DFT results

Calculations on a substitutional W impurity (W_Ge) in diamond-cubic germanium (Fd3̄m, no. 227) (charge state 0, 2 unpaired spins, defect concentration 1e20 cm⁻³) with PBEsol (partly with r²SCAN force constants) + T-matrix and Boltzmann transport (remark: the same calculation in r2SCAN missed its lab check; leaves out scattering by the defect's spin or reorientation; from a small supercell, whose images affect the defect strongly; the host's gap nearly or wholly closes in this functional) yield an average inverse relaxation time for phonon-defect scattering at 0.5 THz of 0.11 ns⁻¹, an average inverse relaxation time for phonon-defect scattering at 1 THz of 2.7 ns⁻¹, an average inverse relaxation time for phonon-defect scattering at 1.5 THz of 90 ns⁻¹, an average inverse relaxation time for phonon-defect scattering at 2 THz of 110 ns⁻¹, an average inverse relaxation time for phonon-defect scattering at 3 THz of 66 ns⁻¹ and an average inverse relaxation time for phonon-defect scattering at 4 THz of 16 ns⁻¹.
Calculations on NH₃ + Si(OH)(SiH₃)₃ → Si(OH)(NH₂)(SiH₃)₂ + SiH₄ (in water) (1 M in pure H2O, no dissociation, no explicit solvent waters) with LC-ωPBE-D3(BJ)/SMD//B3LYP-D4 (remark: checked against only a few measurements) yield a free energy of reaction ΔGr (T = 25 °C) of -49.7 kJ/mol.
With r²SCAN-D4//ωB97X-D3(BJ), we obtain for the gas-phase oxidative-addition pathway from IrCl(CO)₂ + H₂ to IrH₂Cl(CO)₂ (remark: the same calculation in ωB97M-V missed its lab check on transition metals' reaction enthalpies) a ΔH_rxn at 298 K of -59.8 kJ/mol.
Calculations on the reaction Ti(CH3CH(CH3)O)3(NH2)* → Ti(CH3CH(CH3)O)3(NH)* + H* on N/Ti-terminated TiN(100) with rev-vdW-DF2 (remark: this method missed its lab check) yield a transition-state energy relative to the adsorbed reactant of 1.41 eV.
With r²SCAN+rVV10, we obtain for a surface Mg atom (bonded to 5 O, and to O of the adsorbate; 1.1 Å below the adsorbate-free surface's top heavy atom; one of 3 alike) beside reacted atomic O (turned into HO2 (with OH from the slab, on Mg)) on MgO with a hydroxylated (111) face carrying bridging OH at an areal density of 13.1 nm⁻² (coverage 1.09 × 10¹⁴ cm⁻²) (remark: other products may be lower) a d_min(Mg–O) of 2.01 angstrom, a longest Mg–O bond length of 2.11 angstrom and a magnesium–oxygen bond distance to the adsorbate of 2.02 angstrom.
Calculations on polar orthorhombic (Pca21) ZrO2 with Te on 6.25% of the cation sites (stress-free, one quasi-random Zr30Te2O64 cell, single domain, axis 1 the long one and 3 along the polarization as counted from fluorite) with LDA (remark: not checked against measurements) yield an elastic constant C11 of 385 GPa, an elastic constant C22 of 375 GPa, an elastic constant C33 of 360 GPa, an elastic constant C23 of 131 GPa, an elastic constant C13 of 127 GPa and an elastic constant C12 of 163 GPa.
Calculations on an In atom (neighbours O at 2.03, 2.06, 2.10, 2.21 and 2.30 Å; nearest metal Ga at 3.13 Å; 2.44 Å from the defect) at an O vacancy (charge +1; the missing O was bonded to 3 In; nearest metals In at 2.1 Å, In at 2.4 Å, In at 3.2 Å, In at 3.3 Å and Ga at 3.5 Å) in amorphous In-Ga-Zn oxide (In:Ga:Zn = 3:2:1) with r²SCAN (remark: not checked against measurements; a learned potential made the glass; it may ionize in a larger cell; this method's Ga and In couplings were 30 to 70% too small in two measured radicals; the isotropic part lacks core polarization; this form is never the stable one in HSE06) yield a Fermi contact term for ¹¹⁵In of 542 MHz, a principal value of A(¹¹⁵In) with the smallest magnitude of 531 MHz, a middle eigenvalue of the In-115 hyperfine matrix (ordered by magnitude) of 533 MHz and a ¹¹⁵In hyperfine coupling tensor principal component (largest in magnitude) of 563 MHz.
Calculations on one Se atom on free-standing monolayer h-BN with a divacancy (at its landing site) with r²SCAN+rVV10 yield a largest harmonic wavenumber from the guest-only partial Hessian (sheet frozen) of 278 1/cm, a 2nd highest harmonic vibrational frequency of the guest (sheet fixed) of 271 1/cm and a 3rd highest guest harmonic frequency in the rigid-membrane approximation of 170 1/cm.
With r²SCAN-D4//ωB97X-D3(BJ), we obtain for gaseous BMeCl2 (name: dichloro(methyl)borane) (remark: this method's mean absolute error is over its lab check's limit) a VIE of 11.03 eV.
With r²SCAN on r²SCAN+rVV10 geometries, we obtain for one He atom in B/P co-doped amorphous silica (3 B and 2 P per 14 Si, Si₂₈B₆P₄O₇₅ supercell) (at one cell's bottleneck, in a ring of 5 Si, 3 B, 1 P and 9 O atoms, centred 1.91 Å from the nearest atom of the undisturbed glass, closest contact He to B 2.22 Å) (remark: not checked against measurements; the glass is a bond-switching model) a permeation barrier (highest point on the lowest-barrier path through the glass, relative to the free gas) of 0.38 eV and a bottleneck energy of the easiest diffusion path through the glass, relative to the most stable site of 0.39 eV.
Calculations on an isolated neutral P–Zn atom pair (state: lowest found, ratio: interaction energy / unscreened nuclear repulsion energy) with scalar-relativistic r²SCAN (remark: not checked against measurements) yield a screening function χ at an internuclear separation of 1.1 Å of 0.00694, a screening function χ at an internuclear separation of 1.2 Å of 0.00497, a screening function χ at an internuclear separation of 1.3 Å of 0.00351, a screening function χ at an internuclear separation of 1.4 Å of 0.00241, a screening function χ at an internuclear separation of 1.5 Å of 0.00159 and a screening function χ at an internuclear separation of 1.6 Å of 0.000989.
With RPBE//r²SCAN+rVV10, we obtain for the etch step HCl(g) → Cl (on 1 Hf) + H (on 1 O) (HCl splitting its H-Cl bond, starting over Hf and O) on aminated (001) monoclinic HfO₂ covered by 3.8 bridging NH₂ and 3.8 bridging OH per square nanometre (lateral cell area of 1.06 nm²) (remark: not checked against measurements; the surface is metastable, as it has a lower form) a ΔE from the separated reactants to the product of -0.55 eV.
With transition-state theory on ωB97M-V//r²SCAN+rVV10 with a CCSD(T) cluster correction, we obtain for the etch step (*Si)SiHF2 + HF(g) + H2O(g) → *SiH + H2O(g) + SiHF3(g) (HF breaking the last Si-Si back bond, with H2O as the proton's relay) on Si(111), with one H on each top Si atom (1.15 nm² cell) (remark: r2SCAN+rVV10 missed its lab check on barriers) a base-10 logarithm of the forward rate constant in s⁻¹ at 25 °C, with the adsorbed state as the initial state of -11.0, a base-10 logarithm of the forward rate constant in s⁻¹ at 250 °C, with the adsorbed state as the initial state of -1.7 and a base-10 logarithm of the forward rate constant in s⁻¹ at 600 °C, with the adsorbed state as the initial state of 3.2.
With HSE06 on r²SCAN geometries, we obtain for a Zn atom (bonded to 3 O and 1 H; to 4 O without the defect; 1.75 Å from the defect) at an O vacancy holding one H (charge -1; as H on metal; the missing O was bonded to 1 In and 3 Zn; nearest metals Zn at 1.7 Å, Zn at 1.9 Å, Zn at 2.6 Å, In at 3.1 Å and Ga at 3.3 Å) in amorphous InGaZnO4 (remark: such values missed their lab check; a learned potential made the glass; metals trap two of the electrons, and in HSE06 such forms are almost never as stable as charge +1) a C_Q(⁶⁷Zn) of 24.0 MHz.
With optB88-vdW//rev-vdW-DF2, we obtain for the reaction (Cp)* → cyclo[CCHCHCHCH]* + H* on Ru(10-15) (remark: the same calculation in rev-vdW-DF2 missed its lab check) a transition-state energy relative to the adsorbed reactant of 0.54 eV.
With HSE06 on r²SCAN+rVV10 geometries, we obtain for zinc blende Al0.75Sc0.25N with In on 12.5% of the cation sites (stress-free, one quasi-random Al30Sc12In6N48 cell) (remark: this method missed its lab check) a calculated Eg (counting any defect levels) of 3.99 eV.
Calculations on the W(c-CCHCHCHCHCH)(C₆H₆) adsorbate on the (110) facet of W with rev-vdW-DF2 (remark: this method missed its lab check) yield a formation energy referenced to solid W and gas-phase CH₄ and H₂ of 9.39 eV.
With RPBE, we obtain for V_Ag-mediated Ti_Ag diffusion in cubic silver (Fm3̄m, no. 225) (path: the lowest for long-range travel) (remark: a rival form or path lies close; the same calculation in PBEsol missed its lab check) a migration volume (positive if pressure raises the barrier) of 2.1 Å³, a dE_m/dε for in-plane biaxial strain, (111) plane (ε > 0 in tension, min. over orientations) of -20 meV/%, a rate of change of the diffusion barrier with equibiaxial tensile strain in the (111) plane, highest value over orientations of -2 meV/%, a smallest signed change in migration barrier per unit tensile strain over all orientations, uniaxial stress along [100] of -51 meV/% and an upper limit over orientations of the slope of hopping barrier versus tensile strain, uniaxial loading along [100] of 23 meV/%.
Calculations on an O atom (in a molecule with no bond to the surface; bonded to H and C; accepting an H bond from O, donating an H bond to O) of intact adsorbed EtOH on α-cristobalite SiO₂(101) surface with 2.4 OSi(CH3)3 and 2.4 OH groups per nm² (coverage 0.61 × 10¹⁴ cm⁻²) with r²SCAN ΔSCF on r²SCAN+rVV10 geometries (remark: not checked against measurements; one of several forms of this termination) yield a core-level O 1s binding-energy shift (relative to O bonded to H and C in gaseous EtOH) of -1.22 eV, an initial-state part of the O 1s shift (relative to O bonded to H and C in gaseous EtOH) of 0.20 eV and a final-state (screening) part of the O 1s shift (relative to O bonded to H and C in gaseous EtOH) of -1.42 eV.
Calculations on a Zn atom (with a share of the trapped electrons; neighbours O at 1.87, 2.19 and 2.22 Å; nearest metal In at 2.46 Å; 2.41 Å from the defect) at an O vacancy holding one H (charge -1; as H on metal; the missing O was bonded to 1 In, 1 Ga and 2 Zn; nearest metals In at 1.9 Å, Ga at 1.9 Å, Zn at 2.4 Å, Zn at 2.4 Å and Zn at 3.4 Å) in amorphous In-Ga-Zn oxide (In:Ga:Zn = 2:1:3) with HSE06 ΔSCF on r²SCAN geometries (remark: not checked against measurements; a learned potential made the glass; it may ionize in a larger cell; metals trap two of the electrons, and in HSE06 such forms are almost never as stable as charge +1; without the cell's charged background, about 0.2 eV higher per unit of positive charge) yield a Zn 2p core-level shift (CLS) from the mean Zn binding energy in the pristine film of 0.52 eV.
Calculations on the recoil ejection of CuBr from the surface of initially bare Cu(111), then modified (added Br: 1.5 per nm²) (kick along the outward normal to the group CuBr as a whole with ligands that it shared with its neighbours, which has 9 Cu-Cu and 2 Br-Cu bonds to the surface and whose Cu lies 2.02 Å below the highest atom, 0.66 nm² cell at 0 K, one trajectory after a recoil of 5.29 eV) with r²SCAN molecular dynamics yield a restoring force on CuBr at 21.85 fs of 1.67 eV/Å, a restoring force on CuBr at 43.33 fs of 1.59 eV/Å, a restoring force on CuBr at 65.67 fs of 1.72 eV/Å, a restoring force on CuBr at 90.84 fs of 1.60 eV/Å, a restoring force on CuBr at 120.77 fs of 1.36 eV/Å and a restoring force on CuBr at 163.38 fs of 1.02 eV/Å.
Calculations on the gas-phase reaction Si(OEt)4 + H2O → Si(OH)(OEt)3 + EtOH with transition-state theory on CCSD(T)//PBE0-D3(BJ) (remark: not checked against measurements; the barrier from the reactants' complex may be much higher) yield a log10 k_eff (s⁻¹) per molecule at 100 Pa co-reactant pressure and 200 °C of -8.7, a log10 k_eff (s⁻¹) per molecule at 100 Pa co-reactant pressure and 300 °C of -6.9 and a log10 k_eff (s⁻¹) per molecule at 100 Pa co-reactant pressure and 400 °C of -5.6.
With r²SCAN, we obtain for Li in an interstitial position (Liᵢ) in alpha-quartz germanium dioxide (P3₁21, no. 152) (remark: a lower state may be missing) a number of singly occupied orbitals in the +1 charge state of 0.0 and a number of singly occupied orbitals in the 0 charge state of 1.
With ωB97M-V/SMD//B3LYP-D4 with 12 explicit outer waters plus a DLPNO-CCSD(T) correction found without them, we obtain for [Sc(H₂O)₇]³⁺(aq) + HO₂⁻(aq) ⇌ [Sc(HO₂)(H₂O)₅]²⁺(aq) + 2 H₂O (ligand, in any protonation state: peroxide) (remark: the same calculation in ωB97M-V/SMD missed its lab check; the method's mean absolute error on like measurements is 2.3 log units) a log₁₀ K_bind (25 °C) of 10.7.